With DFT-HSE06, we obtain for interstitial H in Al7BN8 (space group Cm) (an ordered alloy) a shortest H–N bond length, q = +1 of 1.01 angstrom and a shortest H–Al bond length, q = -1 of 1.87 angstrom.

Calculations on H on N's site in BN (space group F-43m) with DFT-HSE06 yield a shortest H–N bond length, q = -2 of 1.04 angstrom and a Δr(H) from the lattice site, q = -2 of 1.94 angstrom.

Calculations on interstitial hydrogen (H_i) in beta-Si3N4 with DFT-HSE06 yield a shortest H–N bond length, q = +1 of 1.09 angstrom and a shortest H–Si bond length, q = -1 of 1.60 angstrom.

With DFT-HSE06, we obtain for interstitial H in wurtzite GaN (space group P63mc) a shortest H–N bond length, q = +1 of 1.01 angstrom and a shortest H–Ga bond length, q = -1 of 1.84 angstrom.

With DD-RSH-CAM, we obtain for interstitial H in ScAl7N8 (space group Cm) (an ordered alloy) a shortest H–N bond length, q = +1 of 1.03 angstrom and a shortest H–Al bond length, q = -1 of 1.76 angstrom.